amorphous InGaZnO4 (cooled at 270 K/ps), O atom (bonded to 3 In and 1 Ga; 2.82 Å from the defect) at an O vacancy (charge +2; the missing O was bonded to 1 In and 2 Zn; nearest metals Zn at 1.9 Å, Zn at 2.3 Å, In at 2.4 Å, Zn at 3.3 Å and In at 3.3 Å) by DFT (r2SCAN) (remark: such values missed their lab check; a learned potential made the glass) => C_Q (e²qQ/h) of ¹⁷O -2.73 MHz, asymmetry parameter of the nuclear quadrupole interaction 0.49
adsorbed CH3CH(O)CH2NCH2 on the Ni-terminated (100) surface of δ-Ni2Si (axis convention b < a < c) by r2SCAN+rVV10//rev-vdW-DF2 (remark: the same calculation in rev-vdW-DF2 missed its lab check) => formation energy ΔE_f with respect to gaseous CH4, NH3, H2O and H2 3.29 eV
a 2-atom Fe cluster on bare monoclinic HfO2(-111), lowest form found, unreacted with the surface by DFT-PBEsol (remark: the same calculation in r2SCAN+rVV10 missed its lab check) => E_form per atom (vs. bulk metal) 2.64 eV, mean adsorption energy per atom relative to free atoms (positive = exothermic) 3.02 eV
clean copper (111) surface, reaction W(CO)6 → W(CO)5* + CO* (dissociative adsorption), A = 0.88 nm² per surface cell by r2SCAN+rVV10 => d(W–C) at the TS (bond cleaved) 2.34 Å, lower-bound estimate of the transition structure's imaginary frequency 45 cm^-1
a-InZnO (In:Zn = 1:2), O atom (of a hydroxyl; neighbours Zn at 2.00 Å (which has 4 O), In at 2.17 Å (6 O), In at 2.24 Å (6 O); H at 1.020 Å; 1.02 Å from the defect) at interstitial H (charge +1; as a hydroxyl; nearest metals Zn at 2.3 Å, Zn at 2.4 Å, In at 2.4 Å, Zn at 2.4 Å and In at 2.8 Å) by DFT (r2SCAN) (remark: not checked against measurements; a learned potential made the glass; without the cell's charged background, about 0.2 eV higher per unit of positive charge; with the core hole its sign may differ) => initial-state ΔBE(O 1s) vs. the O mean in the defect-free film 0.63 eV, initial-state O 1s core-level shift (CLS) from the same atom's binding energy in the pristine structure 1.22 eV
one extra H2O molecule (intact or dissociated into two OH groups) in amorphous In-Ga-Zn-O (In:Ga:Zn = 2:3:1), at a site beside a void where it rests at charge 0 as two hydroxyls, with O bonded to Ga at 1.92 Å, In at 2.26 Å, and O bonded to Ga at 1.85 Å, In at 2.28 Å by HSE06 (relaxed in HSE06) (remark: a learned potential made the glass; not checked against measurements, and a related check on crystals missed; one site in one model) => reaction energy for dissociation of the molecule into two hydroxyls -1.00 eV
H-precovered Ru(0001) (3.9 H per nm²) with adsorbed Ru(CO)4, in-plane cell area 1.02 nm² by RPBE//rev-vdW-DF2 (remark: the same calculation in rev-vdW-DF2 missed its lab check on clean surfaces; a ligand is bound by another atom than usual; an adsorbed state may be short-lived; it may split as it lands; the search may have missed a lower arrangement of the layer) => ΔE_ads relative to the clean surface (positive = weaker adsorption) 0.17 eV
a single Co adatom on one layer of pseudomorphic Cu on Mo(110) by r2SCAN+rVV10 (remark: this method missed its lab check on metal adatoms; the adatom is metastable, as it's lower once it enters or rearranges the surface; it's partly embedded in the top layer; the added element's arrangement is assumed) => atomic adsorption energy with respect to the isolated atom (negative means binding) -3.753 eV